Relaxed structures from a DFT study of Fe on Ga's site near the interface of amorphous Al2O3 on amorphous InGa3Zn2O8

They can include metastable forms and reference structures, such as a clean host or a free molecule. Learned potentials proposed many of the starting structures, and made any amorphous part.

A periodic cell (Al104FeGa59In20O316Zn40, charge +2, net moment 3 μB), relaxed in HSE06:
540
Lattice="11 11 0 -11 11 0 0 0 25.3497" pbc="T T T"
O 7.875 9.35 0.242
O -3.124 9.377 0.233
Ga -2.609 14.907 0.183
Ga -2.667 3.915 0.282
O 0.301 9.909 0.298
O 0.312 20.929 0.297
In 2.55 3.913 0.419
In 2.56 14.889 0.386
O 5.62 7.178 0.649
Zn 7.507 11.295 0.596
O -5.353 7.19 0.748
Zn -3.411 11.342 0.676
Zn -7.35 11.674 0.701
Zn 3.594 11.667 0.675
Ga -1.401 9.086 0.906
Ga -1.382 20.093 0.923
Ga 3.47 7.343 1.037
Ga -5.428 16.245 0.962
Ga 5.543 16.235 0.95
Ga 3.448 18.334 0.993
O -2.04 5.481 1.098
O -2.039 16.471 1.083
O 3.692 16.466 1.106
O 3.713 5.472 1.151
In -0.019 6.213 1.19
O 1.539 7.733 1.205
O -5.139 14.212 1.21
O 5.798 14.164 1.202
In -0.013 17.187 1.2
O 1.525 18.719 1.178
O -1.95 13.799 1.522
O -2.01 2.829 1.618
Zn -0.001 13.887 1.629
Zn -0.07 2.912 1.689
O 3.298 10.098 1.745
O -7.957 13.318 1.669
O 2.969 13.294 1.678
O 0.387 1.034 1.786
O -7.695 10.132 1.782
O 0.402 11.993 1.755
Zn -9.53 9.673 1.915
Zn 1.447 9.697 1.925
O -1.972 10.538 2.133
O 9.026 10.541 2.123
O 6.288 11.318 2.113
O -4.67 11.384 2.155
O 0.754 4.534 2.286
O -1.124 7.784 2.286
O 0.733 15.509 2.349
O -1.115 18.781 2.318
Ga 5.99 13.036 2.607
Ga -4.931 13.109 2.628
Zn -2.687 17.376 2.7
O -5.035 5.471 2.795
Zn -2.693 6.342 2.759
O -7.059 7.808 2.757
O 4 7.817 2.816
O -4.995 16.516 2.82
O -3.727 7.955 3.104
Ga -0.667 11.372 3.132
Ga 10.308 11.388 3.145
O 7.272 7.948 3.177
Zn -2.216 14.529 3.225
Ga -5.377 7.261 3.292
Zn -2.353 3.495 3.356
In -3.691 9.979 3.379
In 7.335 9.983 3.357
Ga -8.172 13.009 3.438
Ga 5.643 7.248 3.465
Ga -7.133 9.889 3.497
Ga 3.857 9.859 3.457
Ga 2.768 12.97 3.457
O 0.382 20.831 3.603
O 0.392 9.832 3.651
O 0.975 6.8 3.922
Ga -0.32 8.086 3.923
O -6.327 13.542 3.866
O 4.6 13.463 3.869
Zn 4.769 15.5 3.91
Zn -6.258 15.556 3.874
O 1.015 17.774 3.923
Ga 1.25 4.883 4.012
O 7.191 13.311 3.986
O -3.7 13.441 3.972
Ga -0.276 19.067 3.953
O 2.812 11.305 4.15
Ga 1.25 15.874 4.077
O -8.135 11.371 4.164
O -2.18 16.15 4.168
O -1.108 1.809 4.291
O -2.388 5.132 4.273
O 5.478 9.828 4.332
O -1.027 12.796 4.282
Zn 2.825 7.158 4.393
O -5.523 9.799 4.35
Zn 2.873 18.163 4.355
O 1.715 2.983 4.472
O 3.091 5.229 4.562
O 1.705 13.951 4.56
O 3.105 16.19 4.686
O -2.423 10.63 4.937
O 8.575 10.593 4.95
O -5.841 7.225 5.131
O -7.937 8.943 5.06
O 3.115 8.913 5.086
Zn -9.363 10.276 5.134
Zn 1.654 10.189 5.223
O 5.227 7.206 5.332
Ga 8.189 12.395 5.292
Ga -2.73 12.451 5.253
O -1.168 7.939 5.505
Ga 5.41 13.322 5.594
Ga -5.517 13.442 5.577
O -0.992 18.949 5.616
O 0.412 4.723 5.702
O 5.809 15.149 5.651
O -5.048 15.272 5.654
Zn -0.447 2.965 5.793
Zn -0.225 13.868 5.768
O 0.496 15.713 5.816
Ga 4.888 8.969 5.894
Ga -6.17 8.921 5.978
In -3.063 15.81 5.993
In -3.297 4.931 6.158
O 6.551 12.045 6.245
O -4.364 12.178 6.208
In 2.309 3.811 6.389
Zn 4.758 16.861 6.367
O -2.349 2.792 6.514
Zn 4.821 5.711 6.541
Zn -0.361 6.353 6.506
O -2.2 13.813 6.506
In 2.44 14.867 6.487
In -2.218 9.348 6.574
In 8.979 9.411 6.64
Zn -0.312 17.302 6.633
O 3.924 13.311 6.739
O -6.999 13.512 6.675
O 0.532 21.248 6.667
O 0.723 10.226 6.869
O -4.23 9.059 7.039
O -6.457 10.516 6.991
O 6.976 8.965 7.133
O 0.83 2.453 7.304
O 4.638 10.143 7.264
O -1.895 5.659 7.399
O 1.108 7.253 7.425
O 0.976 13.526 7.431
O -2.012 16.784 7.387
O 3.282 5.156 7.521
O -4.762 5.956 7.627
Ga -4.679 10.835 7.6
O 1.197 18.076 7.59
Ga 6.416 10.709 7.705
Zn -9.56 11.607 7.667
Zn 1.47 11.7 7.713
O 3.59 16.094 7.714
O -6.842 8.072 7.816
Ga 0.769 19.788 7.831
O 8.467 11.124 8.047
Ga 0.579 8.819 8.073
O -2.56 11.138 8.068
O -5.026 16.924 8.063
O -1.267 8.796 8.348
Zn 2.612 6.66 8.444
Ga -6.651 13.021 8.387
Ga 4.306 12.801 8.456
In 7.905 13.245 8.48
In -2.999 13.266 8.488
O -1.007 19.98 8.546
Ga -7.175 9.832 8.594
O -4.976 12.355 8.748
Zn 2.831 17.721 8.69
In -4.959 7.751 8.778
In 6.187 7.816 8.825
O 4.032 7.958 8.789
O -7.947 11.824 8.811
O 6.01 12.232 8.812
O -8.991 9.536 8.922
O 3.071 11.46 8.858
Ga 5.307 15.769 8.907
Ga 0.207 2.656 9.051
O 6.993 14.983 9.131
Zn -2.422 5.2 9.175
Ga 4.02 9.745 9.17
Ga 0.345 13.779 9.198
Zn -2.187 16.189 9.225
O 0.145 0.783 9.438
O -3.762 14.972 9.376
O -1.449 3.227 9.498
O -5.43 9.844 9.461
O 0.098 11.885 9.511
O -1.348 14.287 9.469
Ga -5.369 15.782 9.458
O 5.88 9.815 9.617
Ga 9.514 10.83 9.642
O 4.309 14.223 9.606
O -6.652 14.414 9.624
Ga -1.574 10.968 9.709
O 1.441 3.794 9.795
O 1.044 9.236 9.798
O -6.206 6.241 9.948
O -3.363 7.151 9.938
Ga -1.708 7.911 9.894
O 1.57 14.983 9.852
Ga -1.548 18.926 10.026
O -0.789 17.308 10.124
O -3.244 18.258 10.05
O -1.008 6.264 10.258
Zn -9.129 11.073 10.287
O 2.092 6.594 10.437
Zn 1.767 11.086 10.374
O 8.236 12.006 10.509
O -2.814 12.151 10.52
Zn -4.745 11.398 10.563
Zn 6.356 11.385 10.699
O 2.238 17.895 10.703
Ga 2.928 3.243 10.776
O 5.337 5.998 10.874
O -1.616 9.512 10.892
Ga 2.989 14.315 10.874
O 3.189 9.749 10.986
O -1.316 20.485 11.03
In 0.493 5.199 11.066
In 0.713 16.449 11.166
Ga 1.845 8.371 11.27
O -7.965 9.867 11.279
O 2.272 12.699 11.412
Ga 3.629 6.207 11.478
O -8.559 12.644 11.476
In -1.919 2.535 11.63
In -1.875 13.728 11.641
Zn -3.774 17.296 11.727
Ga 4.288 17.328 11.739
Zn -3.325 6.237 11.766
Ga 2.291 19.35 11.874
O -0.12 14.704 12.041
O -0.103 3.356 12.089
O 3.185 4.504 12.083
O -5.696 12.121 12.077
O -2.877 15.644 12.138
O 3.574 15.583 12.089
O -2.82 4.402 12.161
O -0.413 0.705 12.319
O 5.361 11.83 12.268
O -5.053 6.89 12.399
O 2.937 7.467 12.639
O 0.446 8.309 12.629
Zn 3.881 10.598 12.628
Zn -7.277 11.142 12.554
Ga -1.307 9.093 12.69
Ga -0.544 20.915 12.687
Ga 1.148 1.509 12.794
O -0.657 12.123 12.771
O -2.64 7.827 12.919
O 7.41 7.943 12.87
Ga 1.158 12.388 12.876
O 0.704 19.499 12.93
O -7.514 7.514 13.01
O 0.523 5.566 13.117
O 4.918 8.844 13.194
O 0.713 16.714 13.249
Ga -4.806 12.968 13.408
Ga -4.384 8.268 13.486
O 2.088 10.883 13.505
O -2.953 13.167 13.527
O -8.973 11.041 13.586
Zn 4.225 4.393 13.707
Ga 6.258 12.535 13.708
O 8.182 12.912 13.653
O 6.097 14.432 13.728
O -4.963 14.767 13.678
Al 0.063 4.019 13.791
Fe 6.463 8.9 13.835
O -4.55 10.066 13.762
Al 0.157 15.11 13.799
Zn 4.282 15.077 13.796
Al -3.147 15.234 13.826
Al -3.206 4.062 13.852
Al 0.75 7.063 13.921
O 1.361 13.785 13.98
O 1.255 2.737 14.087
O -1.323 10.065 14.246
Al 0.731 18.153 14.177
Al 3.62 7.625 14.292
O 9.702 10.187 14.366
O 6.63 10.551 14.401
O 4.609 6.158 14.466
Ga -1.569 12.024 14.485
O -1.515 4.03 14.592
O -1.47 15.072 14.551
O -3.533 5.597 14.803
Al -7.265 7.537 14.844
O -3.442 16.748 14.799
Ga 9.276 11.972 14.884
O 2.13 6.7 14.989
O -0.617 7.302 15.021
O 4.219 16.745 14.981
O -5.179 7.666 15.117
O -7.555 9.334 15.126
O -5.49 12.486 15.114
O -0.719 18.391 15.105
O 6.173 7.941 15.244
O 3.317 9.168 15.173
Al 2.055 10.449 15.236
Al -8.878 10.524 15.256
Al -4.567 10.92 15.286
O 2.069 17.877 15.254
O 3.365 3.758 15.416
O 5.477 12.544 15.44
O 3.279 14.504 15.508
Al 5.949 6.061 15.603
Al -2.152 6.512 15.586
Al -0.994 8.992 15.618
Al -5.139 5.888 15.675
O 0.709 4.302 15.839
O -2.941 11.44 15.823
O -0.472 12.957 15.823
Al 1.478 13.558 15.777
O 0.811 15.34 15.77
Al 2.507 16.183 15.8
Al -2.211 17.625 15.801
Al -0.963 20.08 15.754
Al 1.342 2.499 15.86
Al 2.305 5.163 15.866
O -0.476 1.945 15.962
O -2.587 8.235 16.044
O 0.616 9.672 16.042
O 2.28 11.994 16.021
O -8.643 12.081 16.048
Al -6.191 13.912 16.128
O 0.687 20.742 16.066
Al 6.393 11.269 16.237
O 8.192 11.411 16.272
Al 4.728 13.888 16.346
Al -1.141 14.633 16.331
O -2.497 19.383 16.307
Al -1.11 3.713 16.399
O -5.171 15.371 16.443
O -5.197 9.845 16.52
O 5.819 15.267 16.579
Al -4.255 8.293 16.709
Al 4.062 9.167 16.813
Al -6.851 9.353 16.781
O 5.685 9.81 16.84
O -2.779 3.046 16.913
O -1.885 5.332 16.9
Al 6.834 8.415 16.937
O -2.882 13.956 16.899
O -1.907 16.258 16.913
O -6.907 7.635 16.991
O 4.192 7.488 17.141
O -4.208 6.465 17.189
O -4.114 17.541 17.166
Al -3.588 4.585 17.333
Al -3.606 15.532 17.308
Al -2.945 12.275 17.403
O 2.874 10.177 17.534
O 2.531 5.324 17.585
O -8.063 10.263 17.556
O -6.597 13.114 17.625
O 2.629 16.322 17.553
Al 8.169 12.494 17.683
O 1.566 13.619 17.728
O 1.613 2.651 17.774
Al 1.119 9.614 17.811
O 4.206 13.116 17.793
Al 1.175 20.672 17.838
Al 2.695 12.032 17.914
Al -8.207 12.111 17.897
O 6.523 12.03 18
Al 2.93 17.975 18.134
O -0.577 3.553 18.238
Al 2.938 6.937 18.203
O 1.503 7.948 18.245
O -0.622 14.529 18.169
O 1.51 18.993 18.224
O -4.367 11.684 18.291
O -4.005 8.619 18.44
O -0.633 9.154 18.365
O -1.56 11.868 18.443
Al 1.302 15.369 18.361
O -0.608 20.214 18.357
Al 1.248 4.38 18.457
Al -0.006 12.865 18.514
Al 0.059 1.889 18.613
O -9.966 11.307 18.602
O 0.986 11.268 18.571
O 0.258 16.776 18.638
O 0.211 5.786 18.705
O 7.027 8.562 18.67
O 9.486 11.98 18.693
Al -3.644 6.92 18.949
Al -1.403 16.099 18.947
Al -1.451 5.133 19.019
O -3.409 15.852 19.05
Al -3.612 17.825 19.005
Al -0.129 18.504 19.014
O -3.361 4.807 19.076
Al -0.159 7.5 19.063
O -1.868 17.885 19.12
O -1.917 6.913 19.174
Al -5.742 12.632 19.154
Al 5.198 12.597 19.202
Al -4.516 10.129 19.356
Al -1.456 10.339 19.392
Al 9.59 10.35 19.461
O -6.166 9.385 19.607
O -7.455 11.988 19.604
O 4.703 9.267 19.668
O 3.439 11.867 19.673
O 3.531 6.743 19.836
Al 6.426 9.787 19.837
O 3.569 17.813 19.752
O 1.996 4.256 20.129
O -4.931 6.466 20.079
O 6.06 6.455 20.144
O -4.912 13.941 20.125
O 2.028 15.265 20.059
O -2.961 10.148 20.236
O 0.568 12.96 20.226
O 6.072 13.905 20.184
O 0.627 1.949 20.298
O 8.107 10.221 20.323
Al -9.877 11.2 20.517
Al 1.061 11.209 20.474
O 5.87 11.451 20.463
Al -4.755 15.709 20.536
Al 6.25 15.707 20.524
Al -5.994 7.862 20.614
O 2.089 9.713 20.588
O -8.755 9.805 20.597
Al 3.753 10.398 20.65
Al -7.065 10.542 20.647
O -5.201 11.5 20.586
O -1.107 4.727 20.721
Al 4.916 7.764 20.659
O -1.107 15.723 20.676
O 0.307 18.543 20.726
O 0.256 7.492 20.791
O -0.515 10.465 20.837
Al 3.06 16.528 20.823
Al 3.032 5.48 20.912
O -0.424 21.419 20.876
Al 1.432 14.06 21.231
Al 1.455 3.037 21.318
O 4.48 4.594 21.415
O 6.393 8.765 21.417
O 4.489 15.639 21.394
Al 6.711 12.735 21.518
Al -4.32 12.825 21.464
Al 0.162 16.852 21.544
Al 0.15 5.811 21.603
Al 1.787 8.158 21.59
O -4.655 8.612 21.596
Al 1.845 19.193 21.55
O -7.298 8.207 21.876
O 3.662 8.239 21.912
Al -3.285 9.58 21.883
O -2.638 13.347 21.943
O 1.919 17.273 21.929
O -3.721 4.919 22.044
O 1.901 6.258 22.003
Al 7.776 9.687 21.987
O 8.375 13.403 21.96
O -3.693 15.879 22.02
Al -2.056 4.247 22.137
Al -2.018 15.196 22.119
O 2.806 13.476 22.239
O -9.838 11.469 22.315
O 1.126 11.453 22.266
O -8.166 13.46 22.296
O 0.543 3.995 22.429
O 4.01 10.944 22.423
O 0.54 15.009 22.379
O -6.945 10.951 22.475
Al -0.269 10.218 22.608
Al 4.258 14.403 22.639
O -1.796 9.046 22.708
Al -6.727 14.395 22.688
Al -0.229 21.266 22.661
O -3.781 11.114 22.837
O 7.104 11.165 22.782
O 5.725 13.449 22.84
O -5.249 13.458 22.845
O -1.09 17.063 22.781
O -1.769 20.133 22.804
O -1.131 5.953 22.869
Al 2.6 11.854 23.026
O 0.929 8.88 23.075
Al -8.36 11.833 23.082
O 0.949 19.891 23.061
O 5.148 6.463 23.289
Al -2.443 12.381 23.439
Al -4.307 16.782 23.422
Al -4.347 5.793 23.457
O -5.912 6.417 23.474
Al -1.662 7.471 23.549
Al -6.689 7.942 23.48
Al 4.292 7.929 23.506
Al -5.495 10.822 23.524
Al 5.452 10.836 23.483
Al -1.627 18.504 23.548
Al 8.781 12.757 23.571
O -0.953 11.485 23.883
O 10.101 11.598 23.931
O -1.643 14.751 23.903
O -1.648 3.599 23.95
O -3.331 7.13 24.041
Al 0.119 14.967 24.047
O -3.317 18.151 23.982
Al 0.121 3.994 24.092
O -5.514 9.164 24.15
O 5.505 9.156 24.075
O -6.84 14.518 24.44
O 4.133 14.488 24.404
O 2.993 8.031 24.673
O -8.007 8.057 24.651
O 2.183 11.546 24.677
O -8.794 11.573 24.731
O -4.289 4.597 24.836
Al 1.164 8.422 24.806
O -3.39 12.936 24.839
Al -5.199 13.61 24.772
Al 5.766 13.584 24.753
O -4.285 15.609 24.809
Al 1.168 19.429 24.792
O -5.795 11.883 24.899
O 5.17 11.857 24.89
O 7.585 12.949 24.87
O 1.004 5.195 24.99
O -0.629 7.725 24.973
Al 6.671 8.199 25.027
O 0.993 16.139 25.007
O -0.624 18.734 24.993
O 0.631 2.643 25.115
Al -4.336 8.201 25.072
O 0.603 13.59 25.05
Al 0.479 11.753 25.221
Al 0.51 0.791 25.277
